We ran r2SCAN+rVV10 on Pna21 ZnGeN2(010) on F-43m ZnS(100) and found that its work of separation is 1.67 J/m², its shortest distance across is 1.89 Å and its interface dipole is 0.81 eV.

We ran r2SCAN+rVV10 with HSE06 band edges on a hexagonal BN(0001)/BaMg2Sb2(0001) heterostructure and found that its valence offset (film less substrate) is -3.01 eV and its conduction offset (film less substrate) is 1.34 eV.